The 121Sb Mössbauer spectrum of ScGeSbO6 (#102) was studied in r2SCAN, where its Sb isomer shift relative to InSb equals 8.28 mm/s, its e²qQ for Sb equals 1.99 mm/s, its antimony electric field gradient (Vzz) equals -4.54 ×10²¹ V/m² and its electric field gradient asymmetry η at the antimony nucleus equals 0.16. Within r2SCAN, Rb4H4Te2O10·10H2O (#2) is found to have a convex hull distance ΔE_hull of 0.0 meV/atom, a cohesive energy of the solid of 3.62 eV/atom, a mass per unit volume of 2.96 g cm⁻³ and a heat of formation with spin-orbit effects included of -1.205 eV/atom. Within r2SCAN+U, Cd2PuO5 (#63) is found to have a ΔHf of -1.9 eV/atom. Within r2SCAN, Ti9In3O2 (C2) (remark: elastically unstable) is found to have a mass per unit volume of 6.10 g cm⁻³.